Simulation summary

When Au$_{2}$CO$_{3}$ (space group No. 11) is calculated with HSE06+D3(BJ), the calculated band-gap energy is 1.47 eV.

When SrMgSCl$_{2}$ (space group No. 10) is calculated with HSE06, the calculated band-gap energy is 4.17 eV.

When V$_{2}$CrMo$_{3}$Mn$_{6}$ (space group No. 107) (under 3 GPa) is calculated with r2SCAN, the calculated band-gap energy is 0.00 eV.

When Ta2Ti2Cu3 (space group P3m1) is calculated with r2SCAN, the calculated band-gap energy is 0.00 eV.